Computed values

G₀W₀@r²SCAN gives wolframite InTaO4 (space group P2/c) (gap: G0W0, wavelength: 589, thickness: 500) a theoretical band gap by G0W0 to which the spectrum is moved of 5.73 eV.